Computed values

[DFT (r2SCAN)] monoclinic HfO2 [P21/c], Ni on Hf's site, net spin 1 μB at charge -1 and 2 μB at charge -2 (remark: the spin is unsure; the host also self-traps holes; such barriers missed their lab check, and real ones can be far lower): non-radiative hole-capture barrier by Marcus theory, starting from charge state -2 = 0.01 eV